formula & space group & system & functional & remark & result \\
\hline
free-standing (111) slab of polar orthorhombic (Pca21) HfO₂ with 5 cation layers & - & polar axis c, with 1 × (O replaced by 2 Cl) on each face per 45 Å² cell & one-shot HSE06 on r²SCAN+rVV10 orbitals and geometries & not checked against measurements; the k-mesh can miss a band edge & χ (bulk CBM, P⁺ surface) 1.67 eV; electron affinity from the bulk CBM at the negative polar surface 3.72 eV \\
reaction MoO2Cl2(g) + H2(g) → Mo(s) + O2(g) + 2 HCl(g) & - & - & RPBE//rev-vdW-DF2 & this method missed its lab check, putting depositions too far uphill & electronic contribution to the reaction energy 5.47 eV; free energy change of the reaction at 200 °C, 1 bar of each gas 4.81 eV; free energy change of the reaction at 300 °C, 1 bar of each gas 4.67 eV; free energy change of the reaction at 400 °C, 1 bar of each gas 4.54 eV \\
Mo₃Pd₂N & P4₁32 & r2SCAN structure & HSE06 + Boltzmann transport with a constant mean free path & the same calculation in r2SCAN missed its lab check; the mean Hall coefficient's sign depends on the scattering that is assumed & ordinary Hall coefficient R0 in the weak-field limit at 295 K (negative for electron-like carriers) 11.8 ×10⁻¹⁰ m³/C \\
TiAl (titanium aluminide) & P4/mmm & V_Al–H complex, H next to 4 Ti & r²SCAN & run without spin, though r2SCAN would give the crystal moments & ħω_min of the three H normal modes (frozen host) 85 meV; H vibrational energy ħω (middle of three modes, frozen host lattice) 129 meV; highest vibrational mode energy ħω of H (host atoms fixed) 129 meV \\
amorphous InGaZnO₄ quenched at 270 K/ps & - & Zn atom (neighbours O at 1.90, 1.97 and 2.10 Å; H at 1.62 Å; nearest metal Zn at 2.83 Å; 1.62 Å from the defect) at an O vacancy holding two H (charge 0; as two H on metals; the missing O was bonded to 3 Zn; nearest metals Zn at 1.6 Å, Zn at 2.1 Å, Zn at 2.3 Å, Zn at 3.1 Å and In at 3.7 Å) & r²SCAN & such values missed their lab check; a learned potential made the glass & ⁶⁷Zn quadrupolar coupling constant C_Q 19.8 MHz; electric field gradient asymmetry parameter 0.24 \\
gas-phase dissociative electron attachment e⁻ + Ti(MeCp)Cl3 → TiCl3 + MeCp⁻ & - & - & r²SCAN-D4//ωB97X-D3(BJ) & not checked against measurements & 0 K thermochemical threshold energy 1.70 eV \\
scission of CH₃OH* into CH₂OH* and H* on the (100) face of the δ phase of Ni₂Si terminated by Ni (axes b < a < c) & - & - & rev-vdW-DF2 & not checked against measurements & reaction energy with each species adsorbed separately 0.45 eV \\
a-SiO₂ with a surface OH coverage of 4.1 per nm² & - & reaction O-H* + Hf(NMe2)4 → O-Hf(NMe2)3* + HNMe2 (Hf(NMe2)4 = tetrakis(dimethylamido)hafnium) at a full inhibitor layer of 1,3-dimethylimidazol-2-ylidene (bound by IMe + H* → C5H9N2*; 0.7 per nm²), 1.45 nm² cell, gas at 10 Pa & transition-state theory on optB88-vdW//r²SCAN+rVV10 & not checked against measurements; from a constrained structure, not a true saddle; one patch of a glass that a learned potential made; the slab has a lower form; with estimated vibrations & Arrhenius parameter Ea for the rate constant from the adsorbed state at 250 °C 0.53 eV; log10 k_fwd (k_fwd in s⁻¹, adsorbed reactant) at 250 °C 8.0; log10 of the reverse rate constant in s⁻¹ at 250 °C -0.4; log10 of the reaction probability per surface collision at 250 °C -1.3 \\